With ωB97M-V//ωB97X-D3(BJ), we obtain for gaseous MgEt(NH2) (name: amido(ethyl)magnesium) (remark: not checked against measurements) an IE_v of 8.64 eV, an IP_ad of 8.10 eV, an adiabatic electron affinity (EA_a) of 0.04 eV and an anion vertical detachment energy of 0.49 eV. With PBE0-D3(BJ)//ωB97X-D3(BJ), we obtain for gaseous AlCl (name: aluminium monochloride) an IE_v of 9.23 eV and an IP_ad of 9.13 eV. Calculations on gaseous HfMe(NMe2)2 (name: bis(dimethylamido)(methyl)hafnium) with B2GP-PLYP-D3(BJ)//ωB97X-D3(BJ) (remark: not checked against measurements) yield an IE_v of 5.71 eV, an IP_ad of 5.50 eV, an electron affinity (vertical) of 0.24 eV, an adiabatic electron affinity (EA_a) of 0.25 eV and an anion vertical detachment energy of 0.34 eV. With ωB97M-V//ωB97X-D3(BJ), we obtain for gaseous HfCl3(NEt2) (name: trichloro(diethylamido)hafnium) (remark: not checked against measurements) an IE_v of 8.96 eV, an IP_ad of 8.32 eV, an adiabatic electron affinity (EA_a) of 0.64 eV and an anion vertical detachment energy of 1.59 eV. With B2GP-PLYP-D3(BJ)//ωB97X-D3(BJ), we obtain for gaseous Mg(OH)2 (name: dihydroxomagnesium) (remark: not checked against measurements) an IE_v of 10.68 eV, an IP_ad of 10.47 eV, an adiabatic electron affinity (EA_a) of 0.29 eV and an anion vertical detachment energy of 0.83 eV. Calculations on gaseous Me2S2 (name: dimethyl disulfide) with ωB97M-V//ωB97X-D3(BJ) yield an IE_v of 8.88 eV, an IP_ad of 7.99 eV and an adiabatic electron affinity (EA_a) of 0.08 eV. With B2GP-PLYP-D3(BJ)//ωB97X-D3(BJ), we obtain for gaseous ScCl2(NHMe) (name: dichloro(methylamido)scandium) (remark: not checked against measurements) an IE_v of 9.44 eV, an IP_ad of 8.72 eV, an electron affinity (vertical) of 0.78 eV, an adiabatic electron affinity (EA_a) of 0.99 eV and an anion vertical detachment energy of 1.18 eV. Calculations on gaseous SiH2(OEt)2 (name: diethoxysilane) with ωB97M-V//ωB97X-D3(BJ) (remark: not checked against measurements) yield an IE_v of 10.39 eV and an IP_ad of 9.63 eV. With r²SCAN-D4//ωB97X-D3(BJ), we obtain for gaseous Sc(OH)3 (name: trihydroxoscandium) (remark: not checked against measurements) an IE_v of 9.85 eV, an IP_ad of 9.66 eV, an adiabatic electron affinity (EA_a) of 0.35 eV and an anion vertical detachment energy of 0.58 eV. With ωB97M-V//ωB97X-D3(BJ), we obtain for gaseous GaMe(OMe) (name: methoxo(methyl)gallium) (remark: not checked against measurements) an IE_v of 7.62 eV, an IP_ad of 6.56 eV, an electron affinity (vertical) of 1.02 eV, an adiabatic electron affinity (EA_a) of 1.47 eV and an anion vertical detachment energy of 1.72 eV. With B2GP-PLYP-D3(BJ)//ωB97X-D3(BJ), we obtain for gaseous IrF (name: iridium monofluoride) (remark: not checked against measurements; includes a large, rough spin-orbit shift) an IE_v of 9.47 eV, an IP_ad of 9.43 eV, an electron affinity (vertical) of 1.58 eV and an adiabatic electron affinity (EA_a) of 1.75 eV. Calculations on gaseous AlMe3(C2H4) (name: (ethylene)trimethylaluminium) with B2GP-PLYP-D3(BJ)//ωB97X-D3(BJ) (remark: not checked against measurements) yield an IE_v of 9.30 eV, an IP_ad of 8.29 eV, an adiabatic electron affinity (EA_a) of 0.58 eV and an anion vertical detachment energy of 1.93 eV. With CCSD(T)//ωB97X-D3(BJ), we obtain for gaseous MeOH (name: methanol) an IE_v of 11.09 eV and an IP_ad of 10.81 eV. Calculations on gaseous Ru(OMe)3 (name: trimethoxoruthenium) with B2GP-PLYP-D3(BJ)//ωB97X-D3(BJ) (remark: not checked against measurements) yield an IE_v of 7.64 eV, an IP_ad of 7.36 eV and an electron affinity (vertical) of 0.81 eV. With CCSD(T)//ωB97X-D3(BJ), we obtain for gaseous InH(NH3) (name: amminehydridoindium) (remark: not checked against measurements) an IE_v of 7.19 eV, an IP_ad of 6.98 eV, an adiabatic electron affinity (anion is a weakly bound complex of fragments) of 0.09 eV and a vertical detachment energy of the anion (weakly bound fragments) of 0.40 eV. Calculations on gaseous HfCl3I (name: trichloroiodohafnium) with ωB97M-V//ωB97X-D3(BJ) (remark: not checked against measurements) yield an IE_v of 10.18 eV, an IP_ad of 9.85 eV and an adiabatic electron affinity (EA_a) of 1.34 eV. Calculations on gaseous SnMe2(OH)2 (name: dihydroxodimethyltin) with r²SCAN-D4//ωB97X-D3(BJ) (remark: not checked against measurements) yield an IE_v of 9.53 eV, an IP_ad of 9.18 eV, an adiabatic electron affinity (EA_a) of 0.17 eV and an anion vertical detachment energy of 1.57 eV. Calculations on gaseous SiCl2(SMe) (name: dichloro(methanethiolato)silicon) with CCSD(T)//ωB97X-D3(BJ) (remark: not checked against measurements) yield an IE_v of 8.25 eV, an IP_ad of 7.08 eV, an electron affinity (vertical) of 1.67 eV, an adiabatic electron affinity (EA_a) of 2.64 eV and an anion vertical detachment energy of 3.49 eV. Calculations on gaseous Zn(OAc) (name: (acetato)zinc) with B2GP-PLYP-D3(BJ)//ωB97X-D3(BJ) (remark: not checked against measurements) yield an IE_v of 8.19 eV, an IP_ad of 7.97 eV, an electron affinity (vertical) of 1.30 eV, an AEA with rearrangement upon electron attachment of 1.79 eV and an E(neutral) − E(anion) at the rearranged anion geometry of 2.51 eV. Calculations on gaseous SnMe3F (name: fluorotrimethyltin) with B2GP-PLYP-D3(BJ)//ωB97X-D3(BJ) (remark: not checked against measurements) yield an IE_v of 10.13 eV and an IP_ad of 9.17 eV. Calculations on gaseous GeCl(OH)2 (name: chlorodihydroxogermanium) with r²SCAN-D4//ωB97X-D3(BJ) (remark: not checked against measurements) yield an IE_v of 9.17 eV, an IP_ad of 8.11 eV, an electron affinity (vertical) of 1.88 eV, an adiabatic electron affinity (EA_a) of 2.91 eV and an anion vertical detachment energy of 3.72 eV. Calculations on gaseous AlMe2(OtBu) (name: (tert-butoxo)dimethylaluminium) with B2GP-PLYP-D3(BJ)//ωB97X-D3(BJ) (remark: not checked against measurements) yield an IE_v of 9.38 eV and an IP_ad of 8.82 eV. Calculations on gaseous SbCl5 (name: antimony pentachloride) with B2GP-PLYP-D3(BJ)//ωB97X-D3(BJ) (remark: not checked against measurements) yield an IE_v of 11.36 eV, an IP_ad of 10.38 eV, an electron affinity (vertical) of 2.46 eV, an adiabatic electron affinity (EA_a) of 3.59 eV and an anion vertical detachment energy of 4.32 eV. Calculations on gaseous SiH(CF3) (name: hydrido(trifluoromethyl)silicon) with r²SCAN-D4//ωB97X-D3(BJ) (remark: not checked against measurements) yield an IE_v of 9.75 eV, an IP_ad of 9.25 eV, an electron affinity (vertical) of 1.86 eV and an anion vertical detachment energy of 2.08 eV. Calculations on gaseous BCl3(AsH3) (name: (arsine)trichloroboron) with r²SCAN-D4//ωB97X-D3(BJ) (remark: not checked against measurements) yield an IE_v of 9.88 eV, an adiabatic electron affinity (anion is a weakly bound complex of fragments) of 1.84 eV and a vertical detachment energy of the anion (weakly bound fragments) of 4.63 eV. Calculations on gaseous GeH2(iBu) (name: dihydrido(isobutyl)germanium) with CCSD(T)//ωB97X-D3(BJ) (remark: not checked against measurements) yield an IE_v of 7.88 eV, an IP_ad of 6.92 eV, an electron affinity (vertical) of 0.85 eV, an adiabatic electron affinity (EA_a) of 1.52 eV and an anion vertical detachment energy of 2.07 eV. Calculations on gaseous GaCl3(AsH3) (name: (arsine)trichlorogallium) with PBE0-D3(BJ)//ωB97X-D3(BJ) (remark: not checked against measurements) yield an IE_v of 10.43 eV, an electron affinity (vertical) of 0.34 eV, an adiabatic electron affinity (anion is a weakly bound complex of fragments) of 1.53 eV and a vertical detachment energy of the anion (weakly bound fragments) of 3.36 eV. Calculations on gaseous GaMe3(CO) (name: carbonyltrimethylgallium) with CCSD(T)//ωB97X-D3(BJ) (remark: not checked against measurements) yield an IE_v of 9.43 eV, an IP_ad of 8.43 eV, an adiabatic electron affinity (EA_a) of 0.34 eV and an anion vertical detachment energy of 1.25 eV. Calculations on gaseous AsEt2 (name: diethylarsenic) with CCSD(T)//ωB97X-D3(BJ) (remark: not checked against measurements) yield an IE_v of 7.78 eV, an electron affinity (vertical) of 0.70 eV, an adiabatic electron affinity (EA_a) of 0.88 eV and an anion vertical detachment energy of 0.89 eV. With CCSD(T)//ωB97X-D3(BJ), we obtain for gaseous Mg(EtCp) (name: (ethylcyclopentadienyl)magnesium) (remark: not checked against measurements) an IE_v of 6.65 eV, an IP_ad of 6.42 eV, an electron affinity (vertical) of 0.81 eV, an adiabatic electron affinity (EA_a) of 1.09 eV and an anion vertical detachment energy of 1.37 eV. Calculations on gaseous GeMe2Cl (name: chlorodimethylgermanium) with r²SCAN-D4//ωB97X-D3(BJ) (remark: not checked against measurements) yield an IE_v of 8.02 eV, an IP_ad of 7.00 eV, an electron affinity (vertical) of 1.07 eV, an adiabatic electron affinity (EA_a) of 1.91 eV and an anion vertical detachment energy of 2.47 eV. With r²SCAN-D4//ωB97X-D3(BJ), we obtain for gaseous HfCl(OH)3 (name: chlorotrihydroxohafnium) (remark: not checked against measurements) an IE_v of 10.36 eV and an IP_ad of 10.34 eV.